Relaxed structures from a DFT study of these cases:
- C on O's site with added H near the interface of amorphous Al2O3 on amorphous In3GaZn2O8
- C on O's site near the interface of amorphous Al2O3 on amorphous In3GaZn2O8

They can include metastable forms and reference structures, such as a clean host or a free molecule. Learned potentials proposed many of the starting structures, and made any amorphous part.

A periodic cell (Al52CGa10HIn30O157Zn20, net moment 1 μB), relaxed in r2SCAN:
271
Lattice="11 0 0 0 11 0 0 0 26.1985" pbc="T T T"
O 7.524 9.481 0.237
O 0.325 10.076 0.203
In 8.226 3.531 0.379
In 2.533 3.741 0.632
O 5.521 7.166 0.616
Zn 6.926 0.248 0.803
Zn 3.588 0.336 0.769
O 9.212 5.199 0.981
Ga 5.704 5.271 1.036
O 5.948 3.199 1.14
In 3.449 7.458 1.108
In 9.381 9.117 1.072
O 1.299 7.736 1.157
O 3.826 5.22 1.406
In 0.079 6.028 1.431
Zn 0.029 2.427 1.621
O 9.16 2.242 1.685
O 3.256 9.673 1.737
O 3.266 2.039 1.903
Zn 1.319 9.718 1.957
O 1.016 3.982 2.278
O 5.83 0.126 2.409
O 9.427 7.5 2.401
O 0.847 0.797 2.556
O 8.836 10.529 2.56
O 6.497 5.633 2.741
Zn 8.426 5.746 2.68
In 5.304 2.128 2.783
O 3.921 7.25 3.179
Zn 4.08 5.179 3.406
Ga 10.309 0.101 3.497
Ga 2.318 1.55 3.469
Zn 8.834 2.741 3.503
O 0.547 6.517 3.623
O 0.225 9.448 3.629
In 4.256 9.465 3.573
O 7.131 1.982 3.923
O 9.392 4.521 3.971
Ga 10.159 7.735 4.118
In 7.245 10.716 4.133
O 4.658 3.517 4.201
O 6.137 8.938 4.173
O 3.544 0.392 4.27
In 0.602 4.433 4.326
Zn 2.292 7.128 4.32
In 6.371 6.899 4.546
O 10.013 1.522 4.577
O 2.621 5.29 4.83
O 1.742 2.563 4.898
O 8.489 7.138 4.997
O 2.944 8.735 5.219
Zn 1.154 9.475 5.374
In 6.296 2.867 5.627
O 8.815 10.182 5.568
O 6.77 4.988 5.662
O 10.784 8.108 5.893
Zn 4.298 0.511 6.046
O 6.323 0.5 5.97
In 8.877 5.004 6.014
In 3.14 3.866 6.152
O 10.994 4.821 6.287
O 5.256 7.045 6.335
In 9.171 1.069 6.456
Zn 1.219 1.536 6.558
O 4.508 2.383 6.624
O 8.127 2.966 6.729
In 8.815 8.433 6.84
O 1.233 10.601 6.891
Zn 0.231 6.535 7.118
In 3.932 8.323 7.174
Zn 5.85 5.509 7.328
O 10.648 1.922 7.541
O 9.257 6.44 7.625
O 4.317 10.354 7.642
O 2.124 2.863 7.722
C 1.836 7.501 7.854
H 2.399 6.554 7.974
In 6.439 10.804 8.008
O 4.162 4.767 8.092
O 7.198 8.806 8.105
Ga 0.988 9.357 8.208
O 8.367 0.585 8.357
In 4 2.606 8.71
In 7.798 2.793 8.843
O 10.213 9.177 8.816
O 5.953 1.758 8.89
O 6.827 4.827 8.918
In 0.392 3.051 9.079
Zn 8.614 5.624 9.258
O 4.425 8.123 9.372
O 9.466 3.884 9.678
O 1.841 9.672 9.848
In 3.98 10.192 9.901
O 3.228 1.135 10.004
Zn 2.37 7.651 10.032
In 9.31 0.072 10.116
In 4.881 5.215 10.079
In 6.603 8.266 10.066
O 6.09 10.34 10.245
O 10.845 1.396 10.406
O 1.856 3.743 10.386
O 8.55 7.209 10.437
Ga 10.194 8.072 10.36
Zn 1.471 0.457 10.66
O 4.658 3.259 10.724
O 0.607 6.979 10.695
O 7.988 1.674 10.844
Zn 6.001 1.614 10.904
O 3.26 6.305 11.115
O 6.072 6.488 11.204
O 9.873 9.542 11.524
Ga 3.024 2.727 11.556
In 9.289 2.927 11.826
In 1.471 5.297 11.855
O 3.739 9.542 12.02
Zn 7.938 6.343 12.149
O 2.103 1.277 12.324
In 4.546 7.489 12.331
O 10.857 4.034 12.424
O 7.989 4.494 12.592
O 6.306 8.639 12.596
O 5.3 1.27 12.676
Zn 5.523 10.389 12.776
O 2.905 4.041 12.858
O 10.022 1.408 13.304
Ga 9.933 8.976 13.296
O 8.715 7.567 13.492
Ga 0.842 1.442 13.609
O 0.632 8.386 13.734
In 2.464 9.484 13.652
O 0.938 5.662 14.038
O 3.424 7.551 14.009
Ga 5.88 2.08 14.194
O 5.687 3.925 14.232
Al 10.966 4.23 14.155
Al 7.543 4.21 14.275
Zn 3.844 4.493 14.366
O 7.691 2.412 14.48
In 7.147 8.527 14.555
O 1.306 10.953 14.586
O 0.929 2.883 14.741
O 6.325 10.45 14.658
O 9.397 9.924 14.815
Al 0.753 7.098 14.95
O 9.451 4.497 15.036
In 9.143 1.083 15.211
O 7.285 5.709 15.337
O 3.066 9.402 15.725
O 5.229 1.583 15.913
O 4.043 5.78 15.894
Al 8.969 5.979 15.949
O 10.208 7.26 15.857
Al 3.642 7.652 15.854
O 5.623 7.694 15.914
O 1.922 6.911 16.226
Al 6.128 0.073 16.273
O 2.998 3.54 16.283
Al 9.76 8.965 16.307
Al 1.816 10.535 16.277
Al 5.768 5.861 16.368
Al 1.222 2.655 16.502
O 8.075 8.47 16.614
O 10.383 2.067 16.695
Al 2.368 5.21 16.685
O 7.812 0.401 16.78
O 2.053 1.156 16.881
Al 4.529 2.88 16.947
O 0.275 9.735 16.939
O 0.635 4.333 17.032
O 5.727 4.191 17.205
Al 9.766 3.595 17.38
O 5.483 9.861 17.382
O 8.875 5.178 17.529
Al 6.526 8.29 17.473
O 8.026 2.897 17.814
O 6.601 6.426 17.949
O 3.852 7.768 17.859
Al 7.249 4.469 18.104
O 2.575 10.274 18.22
Al 7.897 1.241 18.332
Al 4.075 9.424 18.338
O 4.193 2.052 18.448
O 2.533 5.324 18.442
Al 2.528 1.157 18.711
Al 0.816 9.643 18.677
O 1.414 2.599 18.804
Al 2.691 6.986 18.939
Al 1.086 4.399 19.072
O 6.449 0.632 19.16
O 10.178 3.518 19.176
O 1.308 8.023 19.159
O 6.799 8.576 19.233
O 10.13 9.12 19.275
O 9.305 0.908 19.36
O 0.015 5.782 19.44
Al 10.864 1.878 19.529
O 0.766 0.234 19.558
Al 7.183 6.843 19.678
O 7.47 4.772 19.859
Al 9.407 5.067 19.944
Al 10.637 7.466 19.905
Al 5.055 1.582 19.961
O 8.894 6.839 20.027
O 4.504 9.399 20.134
Al 6.351 10.03 20.279
Al 9.449 10.381 20.262
O 3.326 0.922 20.399
O 3.398 6.818 20.545
O 1.804 4.345 20.896
O 5.899 6.433 20.859
O 5.884 2.875 20.957
O 7.939 10.242 21.067
O 0.403 1.933 21.273
Al 6.103 4.678 21.305
Al 4.791 7.805 21.293
O 5.54 0.405 21.382
Al 0.919 0.221 21.465
O 2.046 9.856 21.544
Al 3.762 10.523 21.476
O 9.803 4.664 21.627
Al 2.907 5.531 21.637
O 0.115 7.46 21.621
O 10.377 10.432 21.741
O 6.129 8.822 21.968
Al 1.336 3.127 22.083
O 4.327 4.607 22.196
Al 6.469 1.719 22.292
Al 1.665 8.184 22.387
Al 0.074 5.784 22.523
O 3.586 8.296 22.584
O 8.133 2.304 22.681
Al 7.519 9.599 22.653
O 7.146 4.876 22.818
O 1.851 6.331 22.803
O 2.727 2.435 22.995
Al 8.779 4.102 22.963
O 0.605 4.072 23.333
O 3.946 10.937 23.29
O 0.98 0.443 23.435
Al 10.408 10.014 23.434
Al 4.103 3.428 23.503
O 8.935 8.915 23.472
O 6.996 0.101 23.571
O 5.548 2.413 23.677
O 9.783 5.906 23.771
Al 2.616 0.883 23.878
O 0.706 8.826 23.86
O 4.95 6.439 24.081
Al 6.501 5.771 24.227
Al 4.088 7.908 24.212
Al 8.49 1.498 24.251
Al 5.372 10.804 24.345
Al 9.194 7.393 24.421
O 9.793 0.332 24.571
O 9.302 3.37 24.59
O 7.498 7.123 24.841
O 5.33 9.102 24.816
Al 0.027 3.868 24.962
O 3.963 3.399 25.287
Al 0.497 0.619 25.36
O 2.764 8.047 25.35
O 2.317 0.632 25.556
O 7.415 1.794 25.646
Al 5.64 2.592 25.583
O 6.545 4.61 25.565
Al 0.972 8.414 25.623
O 5.145 0.771 25.82
O 10.214 7.784 25.797
Al 6.493 8.218 25.828
O 0.426 2.346 25.857
O 0.98 4.965 25.971

A periodic cell (Al52CGa10HIn30O157Zn20, charge +1), relaxed in r2SCAN:
271
Lattice="11 0 0 0 11 0 0 0 26.1985" pbc="T T T"
O 0.342 10.077 0.216
O 7.545 9.448 0.306
In 8.262 3.482 0.412
Zn 6.92 0.232 0.697
Zn 3.569 0.388 0.687
In 2.537 3.735 0.651
O 5.514 7.197 0.719
O 9.189 5.172 1.02
Ga 5.719 5.287 1.04
In 9.422 9.111 1.125
O 5.992 3.181 1.151
In 3.411 7.449 1.165
O 1.281 7.732 1.188
In 0.062 6.016 1.425
O 3.843 5.23 1.5
Zn 0.043 2.316 1.624
O 3.293 9.706 1.586
O 9.166 2.151 1.715
O 3.358 1.994 1.929
Zn 1.376 9.694 1.982
O 1.032 3.896 2.241
O 5.933 0.039 2.399
O 9.464 7.452 2.424
O 0.898 0.736 2.599
Zn 8.436 5.668 2.744
O 8.991 10.423 2.738
In 5.457 2.051 2.766
O 6.464 5.579 2.781
O 3.767 7.54 3.308
In 4.519 9.565 3.261
Zn 4.14 4.89 3.406
Ga 2.423 1.441 3.468
Zn 8.936 2.576 3.567
O 0.58 6.409 3.658
O 0.421 9.346 3.732
Ga 10.478 10.982 3.66
O 7.234 1.83 3.994
O 9.418 4.394 3.95
Ga 10.185 7.627 4.138
O 4.75 3.291 4.234
O 6.188 8.89 4.239
In 7.36 10.627 4.224
O 3.495 0.13 4.286
In 0.632 4.327 4.275
In 6.413 6.826 4.545
Zn 2.324 7 4.458
O 2.73 5.142 4.739
O 10.171 1.413 4.762
O 1.836 2.526 4.834
O 8.489 6.964 4.974
Zn 1.188 9.195 5.557
In 6.298 2.653 5.72
O 6.793 4.761 5.667
O 8.841 10.098 5.705
O 10.715 7.97 5.894
O 6.278 0.422 6.008
In 8.887 4.888 5.989
Zn 4.19 0.384 6.081
In 3.139 3.876 6.247
O 10.987 4.563 6.258
O 5.347 6.832 6.315
O 2.564 7.836 6.308
Zn 1.206 1.548 6.38
In 9.204 0.957 6.591
O 4.386 2.261 6.649
O 1.594 10.63 6.667
O 8.237 2.835 6.795
In 8.854 8.332 6.952
Zn 0.311 6.266 7.102
Zn 5.941 5.299 7.328
In 4.419 8.207 7.396
O 9.305 6.315 7.603
C 1.845 7.402 7.58
O 1.985 2.854 7.701
O 4.329 10.256 7.686
O 10.902 1.145 7.858
H 1.265 8.287 7.873
O 4.224 4.665 8.109
O 7.098 8.739 8.098
In 6.413 10.81 8.075
Ga 0.657 10.405 8.256
O 8.335 0.579 8.472
In 3.932 2.57 8.749
O 10.157 9.297 8.733
O 5.933 1.796 8.839
In 7.779 2.774 8.914
O 6.907 4.798 8.972
In 0.416 2.942 9.149
Zn 8.716 5.61 9.296
Zn 2.451 6.988 9.405
O 4.56 8.109 9.498
O 9.531 3.816 9.603
O 1.643 9.952 9.732
In 3.821 10.119 9.897
O 3.247 1.132 10.065
In 5.04 5.126 10.141
In 6.692 8.34 10.199
O 6.021 10.411 10.241
In 9.223 0.097 10.277
Ga 10.351 8.129 10.252
O 1.916 3.682 10.388
O 8.661 7.252 10.397
O 0.678 6.909 10.48
O 10.775 1.436 10.569
Zn 1.461 0.528 10.842
O 4.709 3.208 10.76
Zn 5.936 1.508 10.892
O 7.928 1.697 10.917
O 3.3 6.205 10.953
O 6.134 6.483 11.246
O 9.933 9.527 11.503
Ga 3.088 2.748 11.629
In 1.481 5.31 11.807
In 9.305 2.896 11.883
O 3.661 9.57 11.993
Zn 8.004 6.338 12.115
In 4.465 7.518 12.169
O 2.148 1.334 12.427
O 10.884 4.03 12.395
O 6.256 8.695 12.508
O 8.016 4.493 12.562
O 5.23 1.288 12.705
Zn 5.43 10.41 12.808
O 2.93 4.117 12.855
O 10.034 1.404 13.339
Ga 9.924 8.981 13.288
O 8.676 7.602 13.453
Ga 0.85 1.455 13.68
O 0.616 8.376 13.708
In 2.439 9.461 13.654
O 3.471 7.549 13.95
O 0.926 5.692 13.979
Al 10.975 4.253 14.129
Ga 5.871 2.111 14.188
O 5.701 3.954 14.208
Al 7.555 4.229 14.253
Zn 3.879 4.579 14.346
O 7.692 2.423 14.454
In 7.095 8.508 14.513
O 6.288 10.427 14.65
O 1.289 10.933 14.596
O 0.927 2.921 14.764
O 9.392 9.936 14.799
Al 0.735 7.097 14.933
O 9.448 4.524 14.99
In 9.128 1.092 15.23
O 7.285 5.727 15.322
O 3.057 9.387 15.708
O 10.194 7.265 15.834
Al 3.649 7.648 15.822
O 5.23 1.598 15.905
O 4.05 5.789 15.898
Al 8.964 5.979 15.941
O 5.616 7.701 15.906
O 1.924 6.904 16.185
Al 6.11 0.075 16.26
O 2.989 3.551 16.304
Al 9.744 8.972 16.288
Al 1.815 10.526 16.282
Al 5.777 5.87 16.368
Al 1.222 2.672 16.53
O 8.061 8.482 16.59
O 10.377 2.076 16.703
Al 2.368 5.217 16.69
O 7.791 0.408 16.774
O 2.048 1.156 16.87
Al 4.524 2.89 16.944
O 0.264 9.729 16.933
O 0.62 4.349 17.05
O 5.729 4.199 17.198
Al 9.762 3.596 17.403
O 5.473 9.869 17.38
O 8.867 5.173 17.516
Al 6.526 8.305 17.465
O 8.021 2.898 17.826
O 6.602 6.439 17.946
O 3.843 7.77 17.854
Al 7.245 4.471 18.107
O 2.568 10.272 18.206
Al 7.887 1.24 18.332
Al 4.069 9.423 18.336
O 4.189 2.055 18.442
O 2.524 5.337 18.446
Al 2.523 1.159 18.699
Al 0.801 9.64 18.67
O 1.403 2.6 18.786
Al 2.688 6.996 18.942
Al 1.077 4.408 19.071
O 6.441 0.638 19.168
O 10.17 3.52 19.194
O 1.299 8.026 19.161
O 6.793 8.59 19.231
O 10.119 9.119 19.273
O 9.297 0.903 19.357
Al 10.857 1.875 19.527
O 0.005 5.785 19.455
O 0.762 0.23 19.555
Al 7.177 6.856 19.675
O 7.462 4.781 19.863
Al 10.63 7.471 19.913
Al 5.046 1.596 19.957
Al 9.399 5.073 19.96
O 8.885 6.845 20.036
O 4.499 9.408 20.139
Al 6.345 10.044 20.276
Al 9.437 10.377 20.258
O 3.318 0.931 20.392
O 3.387 6.832 20.552
O 1.805 4.343 20.891
O 5.895 6.45 20.865
O 5.863 2.896 20.96
O 7.931 10.24 21.072
O 0.405 1.929 21.268
Al 6.097 4.697 21.31
Al 4.779 7.816 21.299
O 5.533 0.424 21.389
Al 0.912 0.211 21.455
Al 3.76 10.54 21.465
O 9.793 4.673 21.642
Al 2.896 5.538 21.635
O 0.107 7.469 21.632
O 2.054 9.854 21.554
O 10.371 10.42 21.735
O 6.109 8.834 21.991
Al 1.329 3.131 22.078
O 4.324 4.642 22.22
Al 6.451 1.748 22.288
Al 1.665 8.178 22.396
Al 0.061 5.791 22.534
O 3.583 8.265 22.616
O 8.121 2.312 22.68
Al 7.514 9.596 22.655
O 7.138 4.886 22.833
O 1.836 6.323 22.808
O 2.731 2.457 22.997
Al 8.772 4.11 22.977
O 0.596 4.066 23.337
O 3.939 10.935 23.287
O 0.97 0.444 23.419
Al 10.399 9.994 23.425
Al 4.094 3.459 23.521
O 8.923 8.902 23.483
O 6.997 0.096 23.585
O 5.545 2.445 23.686
Al 2.605 0.894 23.844
O 9.775 5.907 23.793
O 0.704 8.825 23.874
Al 8.489 1.486 24.232
O 4.944 6.423 24.191
Al 4.076 7.893 24.248
Al 6.504 5.765 24.251
Al 5.366 10.787 24.329
Al 9.185 7.391 24.448
O 9.785 0.316 24.562
O 9.294 3.369 24.599
O 7.492 7.114 24.89
O 5.324 9.098 24.855
Al 0.024 3.858 24.966
Al 0.485 0.612 25.336
O 3.97 3.419 25.32
O 2.749 8.008 25.381
O 2.3 0.682 25.521
O 7.43 1.788 25.642
Al 5.66 2.616 25.576
O 6.548 4.603 25.593
Al 0.969 8.412 25.637
O 5.169 0.778 25.804
O 10.213 7.777 25.825
O 0.393 2.331 25.863
Al 6.486 8.21 25.869
O 0.98 4.957 25.981

A periodic cell (Al52CGa10HIn30O157Zn20, charge +1), relaxed in r2SCAN:
271
Lattice="11 0 0 0 11 0 0 0 26.1985" pbc="T T T"
O 0.356 10.123 0.207
In 8.291 3.494 0.314
O 7.536 9.446 0.251
In 2.521 3.758 0.593
O 5.575 7.109 0.609
Zn 3.552 0.364 0.741
Zn 6.898 0.201 0.819
Ga 5.726 5.217 1.046
O 9.239 5.184 0.968
In 3.496 7.447 1.092
In 9.387 9.135 1.124
O 5.943 3.165 1.166
O 1.345 7.774 1.19
O 3.843 5.211 1.396
In 0.084 6.08 1.41
Zn 0.025 2.475 1.579
O 9.163 2.242 1.704
O 3.266 9.71 1.715
O 3.267 2.062 1.883
Zn 1.327 9.717 1.971
O 1.015 4.004 2.269
O 9.413 7.498 2.449
O 5.857 0.085 2.451
O 0.84 0.792 2.547
O 8.836 10.541 2.602
Zn 8.436 5.725 2.65
In 5.29 2.088 2.811
O 6.508 5.614 2.778
O 3.986 7.276 3.151
Ga 2.319 1.534 3.416
Zn 4.142 5.239 3.381
Ga 10.323 0.128 3.503
Zn 8.834 2.752 3.509
In 4.354 9.536 3.489
O 0.564 6.556 3.626
O 0.197 9.452 3.67
O 7.127 1.984 3.94
O 9.388 4.536 3.99
O 3.675 0.526 4.225
O 4.69 3.553 4.21
Zn 2.328 7.177 4.241
Ga 10.187 7.751 4.159
O 6.185 8.94 4.199
In 7.301 10.706 4.191
In 0.601 4.486 4.288
O 9.986 1.514 4.614
In 6.44 6.918 4.567
O 1.706 2.551 4.83
O 2.643 5.326 4.798
O 2.953 8.859 5.04
O 8.575 7.178 5.096
Zn 1.181 9.543 5.388
In 6.37 2.916 5.639
O 6.813 5.039 5.735
O 8.86 10.131 5.665
In 3.192 3.714 5.875
Zn 4.371 0.522 6.034
O 6.383 0.493 6.007
In 8.93 5.018 6.049
O 10.939 8.072 6.002
O 0.029 4.774 6.281
O 5.272 7.088 6.34
In 9.199 1.048 6.504
Zn 1.177 1.651 6.551
O 4.593 2.432 6.657
O 8.17 2.978 6.759
O 1.14 10.734 6.853
In 3.787 8.31 7.005
In 8.904 8.416 6.967
Zn 0.394 6.408 7.166
Zn 5.969 5.693 7.409
O 10.648 1.953 7.62
O 2.178 3.004 7.647
O 4.306 10.329 7.59
O 9.349 6.413 7.69
C 1.72 7.751 7.67
In 6.424 10.734 8.022
H 3.316 5.288 8.247
Ga 0.935 9.505 8.216
O 4.197 4.888 8.284
O 7.247 8.752 8.261
O 8.345 0.574 8.373
In 3.979 2.573 8.706
O 5.945 1.736 8.885
In 7.796 2.758 8.859
O 10.149 9.253 8.858
O 6.812 4.848 8.951
In 0.404 3.102 9.112
O 4.004 8.071 9.22
Zn 8.643 5.62 9.298
O 9.442 3.873 9.698
In 3.842 10.132 9.842
Zn 2.344 7.447 9.865
O 1.694 9.777 9.896
O 3.202 1.137 10.006
In 9.357 0.085 10.103
O 5.947 10.307 10.201
In 5.052 5.147 10.299
In 6.864 8.395 10.317
O 1.915 3.738 10.374
Ga 10.301 8.106 10.371
O 10.81 1.483 10.473
O 8.685 7.182 10.515
O 0.679 6.938 10.633
Zn 1.424 0.505 10.716
O 4.685 3.195 10.713
Zn 5.997 1.503 10.889
O 7.98 1.621 10.861
O 3.335 6.253 11.148
O 6.149 6.586 11.24
O 9.884 9.544 11.543
Ga 3.065 2.672 11.576
In 9.312 2.882 11.826
In 1.54 5.264 11.891
O 3.724 9.554 12.02
Zn 8.068 6.289 12.205
In 4.551 7.547 12.315
O 2.108 1.264 12.364
O 10.864 4.055 12.399
O 7.959 4.444 12.55
O 6.35 8.742 12.545
O 5.256 1.298 12.678
Zn 5.435 10.423 12.833
O 2.945 3.989 12.868
O 10.026 1.411 13.333
Ga 9.938 8.99 13.318
O 8.708 7.585 13.507
Ga 0.845 1.429 13.65
O 0.628 8.355 13.722
In 2.446 9.468 13.658
O 0.973 5.641 14.045
O 3.457 7.553 14.007
Al 10.969 4.223 14.135
Ga 5.866 2.095 14.196
O 5.69 3.937 14.213
Al 7.549 4.202 14.261
Zn 3.845 4.489 14.391
O 7.68 2.405 14.485
In 7.146 8.542 14.564
O 1.28 10.923 14.602
O 6.278 10.437 14.669
O 0.92 2.885 14.758
O 9.388 9.923 14.831
O 9.433 4.523 14.948
Al 0.748 7.079 14.955
In 9.129 1.088 15.235
O 7.28 5.707 15.321
O 3.061 9.392 15.722
O 5.214 1.585 15.91
O 4.046 5.775 15.905
Al 8.966 5.956 15.931
O 10.202 7.245 15.853
Al 3.649 7.647 15.86
O 5.629 7.69 15.914
O 1.924 6.905 16.224
Al 6.104 0.073 16.284
O 2.99 3.536 16.295
Al 9.758 8.95 16.32
Al 1.811 10.515 16.293
Al 5.776 5.852 16.368
Al 1.21 2.651 16.525
O 8.071 8.473 16.62
O 10.37 2.067 16.713
Al 2.361 5.205 16.695
O 7.789 0.398 16.786
O 2.039 1.142 16.885
Al 4.52 2.874 16.958
O 0.27 9.712 16.954
O 0.62 4.324 17.063
O 5.731 4.178 17.205
Al 9.761 3.57 17.45
O 5.478 9.852 17.393
O 8.868 5.141 17.497
Al 6.527 8.283 17.482
O 8.022 2.871 17.858
O 3.856 7.759 17.86
O 6.612 6.413 17.951
Al 7.252 4.452 18.111
O 2.571 10.252 18.219
Al 7.889 1.211 18.355
O 4.185 2.027 18.448
O 2.531 5.315 18.448
Al 4.077 9.412 18.356
Al 2.516 1.131 18.717
Al 0.814 9.617 18.692
O 1.402 2.579 18.808
Al 2.703 6.974 18.945
Al 1.095 4.384 19.093
O 6.447 0.596 19.188
O 10.164 3.497 19.237
O 1.311 7.997 19.172
O 6.809 8.56 19.241
O 10.136 9.094 19.298
O 9.305 0.876 19.375
O 0.011 5.749 19.494
O 0.772 0.214 19.571
Al 10.862 1.852 19.552
Al 7.194 6.828 19.682
O 7.482 4.752 19.87
Al 10.647 7.443 19.937
Al 5.041 1.544 19.954
Al 9.407 5.05 20.024
O 8.899 6.822 20.059
O 4.511 9.375 20.148
Al 6.359 9.997 20.308
Al 9.451 10.353 20.284
O 3.335 0.88 20.399
O 3.424 6.796 20.54
O 5.877 2.851 20.935
O 1.833 4.315 20.886
O 5.912 6.41 20.861
O 7.947 10.211 21.099
O 0.408 1.915 21.288
Al 6.093 4.66 21.298
Al 4.804 7.778 21.296
O 5.536 0.372 21.413
Al 0.92 0.2 21.48
Al 3.76 10.481 21.5
Al 2.933 5.505 21.625
O 0.134 7.433 21.65
O 2.045 9.834 21.56
O 9.759 4.676 21.73
O 10.383 10.407 21.759
O 6.149 8.782 21.97
Al 1.372 3.1 22.081
O 4.347 4.577 22.189
Al 6.419 1.712 22.259
Al 1.687 8.162 22.407
Al 0.138 5.769 22.57
O 3.615 8.295 22.586
O 8.111 2.159 22.681
Al 7.552 9.51 22.669
O 7.144 4.79 22.811
O 1.916 6.326 22.797
Al 8.704 3.888 22.909
O 2.766 2.395 22.964
O 0.686 4.072 23.318
O 3.94 10.899 23.324
O 0.976 0.427 23.445
Al 4.118 3.403 23.503
O 8.982 8.86 23.492
Al 10.446 9.987 23.455
O 7.021 10.989 23.639
O 5.559 2.372 23.68
Al 2.614 0.875 23.882
O 0.738 8.806 23.886
O 10.104 5.947 23.992
O 5.004 6.411 24.063
Al 8.346 1.241 24.232
Al 6.543 5.713 24.23
Al 4.114 7.864 24.208
Al 5.364 10.746 24.373
Al 9.284 7.371 24.488
O 9.783 0.289 24.579
O 9.273 3.476 24.553
O 7.568 7.056 24.837
O 5.359 9.044 24.827
Al 10.963 4.083 24.909
O 3.981 3.389 25.28
Al 0.466 0.7 25.36
O 2.798 8.034 25.355
O 2.288 0.745 25.564
Al 5.649 2.579 25.602
O 6.555 4.546 25.567
O 7.418 1.746 25.656
Al 1.007 8.448 25.653
O 5.149 0.74 25.832
O 0.357 2.45 25.818
Al 6.543 8.159 25.817
O 10.242 7.827 25.892
O 1.026 5.038 25.978
